Computed values

[rev-vdW-DF2] reaction Ni(CH3CH(CH2)CH3)(tmeda)Cl* → Ni(CH3C(CH2)CH3)(tmeda)Cl* + H* on Al-terminated Ni2Al3(10-11), tmeda: tetramethylethylenediamine (remark: further bonds break past the saddle): C-H distance in the transition state (breaking bond) = 1.80 Å, magnitude of the transition state's imaginary frequency (rigid slab) = 396 cm-1, net Bader charge on the adsorbate in the transition state = -0.90 e, zero-point correction to the forward barrier = -0.14 eV
[rev-vdW-DF2] H loss from CH3* to give CH2* and H* on the Si-terminated (111) facet of NiSi2 already carrying 15.6 Si adatoms per nm², periodic surface cell of 1.15 square nanometres (remark: the barrier may be too high, as the path starts above the reactants' lowest state; the surface itself rearranges): C-H distance in the transition state (breaking bond) = 1.89 Å, magnitude of the transition state's imaginary frequency (rigid slab) = 781 cm-1, net Bader charge on the adsorbate in the transition state = -1.28 e, zero-point correction to the forward barrier = -0.20 eV
[rev-vdW-DF2] elementary step HCHO* → HCO* + H* on the Ru(0001) surface precovered by 1.9 chd nm⁻², 1.59 nm² cell, chd: 1,3-cyclohexadiene: C-H distance in the transition state (breaking bond) = 1.56 Å, magnitude of the transition state's imaginary frequency (rigid slab) = 706 cm-1, net Bader charge on the adsorbate in the transition state = -0.68 e, zero-point correction to the forward barrier = -0.15 eV
[rev-vdW-DF2] reaction MoCp2Cl2* → Mo(cyclo[CCHCHCHCH])CpCl2* + H* on Mo(110) precovered with 1.7 (Cp) per nm², periodic surface cell of 1.75 square nanometres (remark: the barrier may be too low, as DFT didn't follow the whole path): C-H distance in the transition state (breaking bond) = 1.34 Å, magnitude of the transition state's imaginary frequency (rigid slab) = 302 cm-1, net Bader charge on the adsorbate in the transition state = -1.64 e, zero-point correction to the forward barrier = -0.13 eV
[rev-vdW-DF2] the reaction CH3N* → CH2N* + H* on Pt(111): C-H distance in the transition state (breaking bond) = 1.52 Å, magnitude of the transition state's imaginary frequency (rigid slab) = 793 cm-1, net Bader charge on the adsorbate in the transition state = -0.23 e, zero-point correction to the forward barrier = -0.16 eV
[rev-vdW-DF2] H-transfer step from adsorbed CH3CH2C(O)CHCCCH to the Ir(100) surface, CH3CH2C(O)CHCCCH* → CH2CH2C(O)CHCCCH* + H*: C-H distance in the transition state (breaking bond) = 1.45 Å, magnitude of the transition state's imaginary frequency (rigid slab) = 882 cm-1, net Bader charge on the adsorbate in the transition state = -0.81 e, zero-point correction to the forward barrier = -0.12 eV
[rev-vdW-DF2] reaction Rh(cod)(Cp)* → Rh(cyclo[CCHCHCHCH])(cod)* + H* on Rh(111) precovered with 7.6 O per nm², 1.57 nm² cell, cod: 1,5-cyclooctadiene (remark: the layer has a lower arrangement that the search missed; the layer rearranges into a higher form than its reference, and a lower one may exist; the search may have missed a lower arrangement of the layer): C-H distance in the transition state (breaking bond) = 1.64 Å, magnitude of the transition state's imaginary frequency (rigid slab) = 871 cm-1, net Bader charge on the adsorbate in the transition state = 0.46 e, zero-point correction to the forward barrier = -0.17 eV
[rev-vdW-DF2] CH3CC* → CH2CC* + H* on Co/Si-terminated CoSi2(110): C-H distance in the transition state (breaking bond) = 1.70 Å, magnitude of the transition state's imaginary frequency (rigid slab) = 813 cm-1, net Bader charge on the adsorbate in the transition state = -1.61 e, zero-point correction to the forward barrier = -0.16 eV
[rev-vdW-DF2] reaction Zr(C2H5)CpCl2* → Zr(C2H4)CpCl2* + H* on Al-terminated D023-ZrAl3(110) (remark: the barrier may be too low, as DFT didn't follow the whole path; the barrier may be far too high, as the path may not begin at the reactant's lowest pose): C-H distance in the transition state (breaking bond) = 2.21 Å, magnitude of the transition state's imaginary frequency (rigid slab) = 363 cm-1, net Bader charge on the adsorbate in the transition state = -1.18 e, zero-point correction to the forward barrier = -0.15 eV
[rev-vdW-DF2] surface decomposition of CH3OH* to CH2OH* + H* on the Al termination of NiAl(100): C-H distance in the transition state (breaking bond) = 1.47 Å, magnitude of the transition state's imaginary frequency (rigid slab) = 1301 cm-1, net Bader charge on the adsorbate in the transition state = -0.88 e, zero-point correction to the forward barrier = -0.20 eV